Computed values

formula & space group & case & functional & remark & result \\
\hline
lead tetraborate (PbB4O7) & Pmn21, #31 & - & r²SCAN & signs depend on the cell's orientation & electro-optic coefficient r13 2.45 pm/V; electro-optic coefficient r33 2.40 pm/V; electro-optic coefficient r42 2.20 pm/V; electro-optic coefficient r23 1.90 pm/V; electro-optic coefficient r51 1.19 pm/V \\
tricopper silicide (Cu3Si) & Cmmm, #65 & - & r²SCAN & - & Drude plasma frequency in the a direction 7.4 eV; plasma energy ħω_p in the b direction 7.9 eV; ω_p (E ∥ c) 8.3 eV \\
AgRhGeS4 & Imma & electrons & r²SCAN + SOC & The undoped crystal's own electrons and holes change the coefficient by 10 μV/K or more up to 10¹⁸ per cm³ at 900 K, and the second set's often at heavier doping and lower temperature too. Those values hang on the gap, and on giving electrons and holes the same relaxation time. r2SCAN usually makes a gap too narrow. HSE06 gives these bands a gap of 1.52 eV & thermoelectric power at 900 K and a carrier density of 1e+18 cm⁻³ -590 μV K⁻¹; thermoelectric power at 900 K and a carrier density of 1e+19 cm⁻³ -500 μV K⁻¹; thermoelectric power at 900 K and a carrier density of 1e+20 cm⁻³ -309 μV K⁻¹; thermoelectric power at 900 K and a carrier density of 1e+21 cm⁻³ -137 μV K⁻¹ \\
Bi2ZnPdO6 & R3 & electrons & r²SCAN + SOC & The undoped crystal's own electrons and holes change the coefficient by 10 μV/K or more up to 10¹⁹ per cm³ at 900 K, and the second set's often at heavier doping and lower temperature too. Those values hang on the gap, and on giving electrons and holes the same relaxation time. r2SCAN usually makes a gap too narrow. HSE06 gives these bands a gap of 1.74 eV & thermoelectric power at 600 K and a carrier density of 1e+18 cm⁻³ -630 μV K⁻¹; thermoelectric power at 600 K and a carrier density of 1e+19 cm⁻³ -434 μV K⁻¹; thermoelectric power at 600 K and a carrier density of 1e+20 cm⁻³ -241 μV K⁻¹; thermoelectric power at 600 K and a carrier density of 1e+21 cm⁻³ -84 μV K⁻¹ \\